1. Si(100)-(2×1) passivated with one H per dimer atom, in which 0.8 H/nm² have been swapped for F, reaction H(surface) + 1/2 F2(g) → F(surface) + 1/2 H2(g), 1.18 nm² surface cell: HSE06//r2SCAN+rVV10 (remark: r2SCAN+rVV10 missed its lab check on metals) mean reaction energy (from zero up to this coverage) -3.74 eV
2. rearranged bare β-Ga₂O₃(010) after 2-for-1 replacement of oxygen by fluorine (0.7 O replaced per nm²), reaction O(surface) + F2(g) → 2 F(surface) + 1/2 O2(g), 1.37 nm² surface cell: RPBE//r2SCAN+rVV10 (remark: not checked against measurements; a rebuilt layer, which a real surface needn't reach) mean reaction energy (from zero up to this coverage) -4.66 eV